First-principles data

* Fr2AsP2 (Fmmm, No. 69), neutral vacant francium site (VFr) (8-fold site), 30-atom cell: optB86b-vdW (remark: doubtful) M_tot per cell 0.495 Bohr magnetons, maximum site-projected spin moment 0.023 Bohr magnetons
* InAl5As4Sb2 (P3m1), Sn substituting for Al (site 4 of 5), 1 in 20: HSE (remark: doubtful) M_tot per cell 0.000 Bohr magnetons, maximum site-projected spin moment 0.000 Bohr magnetons
* TaNbO5 (C2, No. 5), hydrogen at the oxygen position (HO) (site 1 of 6), 1 in 20: optB88-vdW M_tot per cell 0.982 Bohr magnetons, maximum site-projected spin moment 0.458 Bohr magnetons
* Ca6FeN5 (P63/mcm, No. 193), neutral interstitial fluorine atom (F_i), 24-atom cell: r2SCAN+rVV10 M_tot per cell 5 Bohr magnetons, maximum site-projected spin moment 2.225 Bohr magnetons
* rubidium calcium hydride (RbCaH3) (Pm-3m, No. 221), yttrium at the calcium position (YCa), 25% Y: HLE17 (remark: doubtful) M_tot per cell 1 Bohr magnetons
* zinc blende ZnS (F-43m, No. 216), platinum at the zinc position (PtZn), 1 in 16: PBE0 M_tot per cell 2 Bohr magnetons, maximum site-projected spin moment 0.976 Bohr magnetons
* LiNbO3-type magnesium titanate (R3c, No. 161), gallium at the titanium position (GaTi), 1 in 8: mBJ M_tot per cell 1 Bohr magnetons, maximum site-projected spin moment 0.282 Bohr magnetons
* ordered LiIn0.5Al0.5Se2 (I-42m, No. 121), germanium at the indium position (GeIn), 1 in 4: HSE (remark: doubtful) M_tot per cell 0.500 Bohr magnetons, maximum site-projected spin moment 0.095 Bohr magnetons
* SrO6Cl2 (Fdd2), S substituting for Cl, 1 in 8: r²SCAN M_tot per cell 1 Bohr magnetons, maximum site-projected spin moment 0.240 Bohr magnetons
* SrPbTi2O6 (C2/m, No. 12), neutral titanium-on-strontium antisite defect (TiSr), 40-atom cell: r2SCAN+rVV10 (remark: doubtful: the moment doesn't fit the electron count, so bands are partly filled on this k-mesh) M_tot per cell 1.831 Bohr magnetons, maximum site-projected spin moment 0.458 Bohr magnetons
* RhFeNi2O6 (R3), neutral Ni-on-Rh antisite, 40-atom cell: optB86b-vdW+U (remark: doubtful) M_tot per cell 29 Bohr magnetons, maximum site-projected spin moment 4.111 Bohr magnetons
* L12 MnNi3, gallium at the nickel position (GaNi), 1 in 24: GGA-PBEsol (remark: doubtful) M_tot per cell 35.54 Bohr magnetons
* calcium dialuminate (CaAl4O7) (C2/c, No. 15), hafnium at the calcium position (HfCa), 1 in 4: SCAN (remark: doubtful: the moment doesn't fit the electron count, so bands are partly filled on this k-mesh) M_tot per cell 0.906 Bohr magnetons, maximum site-projected spin moment 0.635 Bohr magnetons
* VTaO4 (P2/c, No. 13), neutral vacant oxygen site (Va_O) (next to 1 Ta and 2 V), 24-atom cell: r²SCAN M_tot per cell 8.024 Bohr magnetons, maximum site-projected spin moment 1.657 Bohr magnetons
* ZrGe2O6 (C2/c), Y substituting for Zr, 1 in 4: GGA-PBEsol M_tot per cell 1 Bohr magnetons, maximum site-projected spin moment 0.175 Bohr magnetons
* lithium niobite (LiNbO2), tungsten at the lithium position (WLi), 1 in 8: GGA-PBEsol M_tot per cell 1 Bohr magnetons, maximum site-projected spin moment 0.485 Bohr magnetons
* ScVP2O8 (C2/m, No. 12), neutral vacant oxygen site (Va_O) (site 2 of 3), 36-atom cell: r²SCAN M_tot per cell 6 Bohr magnetons, maximum site-projected spin moment 1.628 Bohr magnetons
* InSiTe3 (P-31m), Tl substituting for Si, 25% Tl: rVV10 (remark: doubtful) M_tot per cell 0.373 Bohr magnetons, maximum site-projected spin moment 0.031 Bohr magnetons
* FrY2F7 (Cmmm), neutral F vacancy (site 1 of 3), 30-atom cell: r²SCAN M_tot per cell 1 Bohr magnetons, maximum site-projected spin moment 0.056 Bohr magnetons
* MgMnC2O6 (R-3, No. 148), sulfur at the oxygen position (SO), 1 in 18: PBEsol+U M_tot per cell 15 Bohr magnetons, maximum site-projected spin moment 4.672 Bohr magnetons
* cuprous aluminum tetrachloride (CuAlCl4) (I-4, No. 82), zinc at the copper position (ZnCu), 12.5% Zn: GGA-PBEsol M_tot per cell 1 Bohr magnetons, maximum site-projected spin moment 0.399 Bohr magnetons
* LaAgInGa (F-43m), Cd substituting for In, 25% Cd: r²SCAN (remark: doubtful) M_tot per cell 0.391 Bohr magnetons, maximum site-projected spin moment 0.022 Bohr magnetons
* ordered In0.2Al0.8P0.8Sb0.2 (R3m, No. 160), neutral vacant phosphorus site (VP) (site 4 of 4), 40-atom cell: HLE17 (remark: doubtful: the moment doesn't fit the electron count, so bands are partly filled on this k-mesh) M_tot per cell 1.25 Bohr magnetons, maximum site-projected spin moment 0.099 Bohr magnetons
* Mg2ScTaO6 (R3, No. 146), zirconium at the scandium position (ZrSc), 1 in 4: r²SCAN M_tot per cell 1 Bohr magnetons, maximum site-projected spin moment 0.119 Bohr magnetons